DFT (PBEsol) predicts that SnGe4C (space group I-4m2, #119) has a mean atomic volume of 20.5 Å³/atom.
DFT (PBEsol) predicts that rock-salt indium nitride has an isotropic shear modulus μ (Hill approximation) of 104.8 GPa, a Young's modulus (Voigt–Reuss–Hill average) of 263.2 GPa, a second-order elastic constant C11 of 287.9 GPa, a second-order elastic constant C12 of 124.9 GPa, a second-order elastic constant C44 of 124.1 GPa and a ν (Hill average) of 0.255.
DFT (PBE) predicts that shandite-type Ni3In2S2 has a ΔE_f of -0.42 eV per atom.
MACE-MPA-0 (machine-learned potential) predicts that Ti2InGe (space group P63/mmc, #194) (remark: without LO-TO splitting) has a top zone-centre optical mode of 271 cm⁻¹.
DFT (PBEsol) gives fluorite-type CoSi2 (space group Fm-3m) (+2% uniaxial strain along [110]) a D_calc of 5.058 g/cm³, an average nearest-neighbor distance ⟨d_NN⟩ of 2.299 Å, a shortest center-to-vertex distance in the Si coordination polyhedron of 2.299 Å, a maximum distance from Si to its first-shell neighbors of 2.315 Å and a mean ε_trans of -0.570 %. When unstrained CoSi2 (Fm-3m) is measured, the density is 4.9 g/cm³ (300 K).
PET-OMat-S (machine-learned potential) predicts that Rb2PtC2 (space group P-3m1) (+1.5% biaxial strain in the (0001) plane) has a directionally averaged lattice thermal conductivity κ_L at 300 K of 4.757 W m-1 K-1, a κ_L (⊥ c, 300 K) of 0.948 W m-1 K-1, a phonon thermal conductivity along the c-axis at 300 K of 12.38 W m-1 K-1 and an isotropic average of the lattice thermal conductivity tensor at 300 K in the absence of isotopic disorder of 4.804 W m-1 K-1.
PET-MAD-S 1.6 (machine-learned potential) predicts that TiNbC (space group P3m1, #156) (remark: doubtful: the cell is unstable against strain in DFT) has an isotropic shear modulus μ (Hill approximation) of 43.14 GPa, a Young's modulus (Voigt–Reuss–Hill average) of 119.1 GPa, a second-order elastic constant C11 of 317.0 GPa, a second-order elastic constant C12 of 84.00 GPa, a second-order elastic constant C13 of 93.88 GPa and a second-order elastic constant C33 of 313.8 GPa.
revPBE predicts that ordered Ge0.75Sn0.25 (space group P-4m2, #115) has a ΔE_f of 0.04 eV per atom.
PBE+U gives 3R-copper indium oxide (remark: doubtful: the gap is so narrow that the bands may be inverted) an electron band mass of 0.39 m_0.
DFT (PBEsol) predicts that TiOS (space group P213, #198) has a K_0 of 154 GPa.
DFT (PBEsol) predicts that half-Heusler NbFeBi has a D_calc of 10.96 g/cm³, an average nearest-neighbor distance ⟨d_NN⟩ of 2.601 Å, a length of lattice vector a of 6.006 Å and a mean distance between the bismuth site and the 4 closest atoms of 2.601 Å.
DFT (PBEsol) predicts that HfWCN (space group P3m1) (remark: without LO-TO splitting) has a top zone-centre optical mode of 720 cm⁻¹.